{"formula": "Pb7S2Se2Te3", "sg": "P-1", "case": "neutral Se on the Te site (site 2 of 2), simulation box of 28 atoms", "xc": "r2SCAN", "average outward displacement of the defect's nearest neighbors [Å]": -0.099, "maximum change in position of a host atom [Å]": 0.141}
{"formula": "MgCd3S3Te", "sg": "Cm", "case": "neutral S vacancy (site 4 of 6), 32-atom cell", "xc": "r2SCAN", "average outward displacement of the defect's nearest neighbors [Å]": -0.237, "maximum change in position of a host atom [Å]": 0.755}
{"formula": "Rb2WClBr5", "sg": "I4mm", "case": "neutral W vacancy, 36-atom cell", "xc": "r2SCAN", "average outward displacement of the defect's nearest neighbors [Å]": 0.477, "maximum change in position of a host atom [Å]": 0.638}
{"formula": "PtAu2", "sg": "I4/mmm", "case": "neutral Pt on the Au site, simulation box of 27 atoms", "xc": "r2SCAN", "average outward displacement of the defect's nearest neighbors [Å]": -0.013, "maximum change in position of a host atom [Å]": 0.015}
{"formula": "WMoCu2Al8", "sg": "P312", "case": "neutral Cu monovacancy (next to 9 Al and 3 Mo), simulation box of 36 atoms", "xc": "r2SCAN", "average outward displacement of the defect's nearest neighbors [Å]": 0.002, "maximum change in position of a host atom [Å]": 0.108}
{"formula": "MgSn4Te5", "sg": "C2/m", "case": "neutral Te monovacancy (site 2 of 3), simulation box of 30 atoms", "xc": "r2SCAN", "average outward displacement of the defect's nearest neighbors [Å]": -0.166, "maximum change in position of a host atom [Å]": 0.562}
{"formula": "Ga4AlPSb4", "sg": "Imm2", "case": "neutral Sb monovacancy (site 2 of 4), simulation box of 30 atoms", "xc": "r2SCAN", "average outward displacement of the defect's nearest neighbors [Å]": -0.155, "maximum change in position of a host atom [Å]": 0.704}
{"formula": "SnClBr", "sg": "Pnma", "case": "neutral Br monovacancy, simulation box of 24 atoms", "xc": "r2SCAN+rVV10", "average outward displacement of the defect's nearest neighbors [Å]": -0.241, "maximum change in position of a host atom [Å]": 0.253}
{"formula": "RhCo6Ni2Al3", "sg": "Fmmm", "case": "neutral Al on the Co site (next to 4 Al, 4 Co and 4 Ni), simulation box of 36 atoms", "xc": "r2SCAN", "average outward displacement of the defect's nearest neighbors [Å]": 0.016, "maximum change in position of a host atom [Å]": 0.063}
{"formula": "Pd4AuAl", "sg": "C2/m", "case": "neutral Au monovacancy, simulation box of 36 atoms", "xc": "r2SCAN", "average outward displacement of the defect's nearest neighbors [Å]": -0.059, "maximum change in position of a host atom [Å]": 0.116}
{"formula": "Hf2AlSi2", "sg": "Immm", "case": "neutral Al monovacancy, simulation box of 30 atoms", "xc": "r2SCAN", "average outward displacement of the defect's nearest neighbors [Å]": -0.210, "maximum change in position of a host atom [Å]": 0.215}
{"formula": "HfGe3Si2N8", "sg": "R3m", "case": "neutral Si vacancy (6-fold site), 28-atom cell", "xc": "r2SCAN", "average outward displacement of the defect's nearest neighbors [Å]": 0.184, "maximum change in position of a host atom [Å]": 0.224}
{"formula": "Pt5AgSi", "sg": "P4/mmm", "case": "neutral Si monovacancy, simulation box of 28 atoms", "xc": "r2SCAN", "average outward displacement of the defect's nearest neighbors [Å]": -0.084, "maximum change in position of a host atom [Å]": 0.087}
{"formula": "Sn4S3Se4Te", "sg": "Pm", "case": "neutral S monovacancy (site 3 of 3), simulation box of 24 atoms", "xc": "r2SCAN+D3(BJ)", "average outward displacement of the defect's nearest neighbors [Å]": 0.050, "maximum change in position of a host atom [Å]": 0.566}
{"formula": "IrCo4", "sg": "I4/mmm", "case": "neutral Co monovacancy (next to 12 Co), simulation box of 25 atoms", "xc": "PBEsol", "average outward displacement of the defect's nearest neighbors [Å]": -0.024, "maximum change in position of a host atom [Å]": 0.064}
{"formula": "Ti2HfNb2C5", "sg": "R3m", "case": "neutral Hf monovacancy, simulation box of 40 atoms", "xc": "r2SCAN", "remark": "doubtful: the cell's symmetry or starting geometry may have kept it from a lower structure", "average outward displacement of the defect's nearest neighbors [Å]": 0.069, "maximum change in position of a host atom [Å]": 0.075}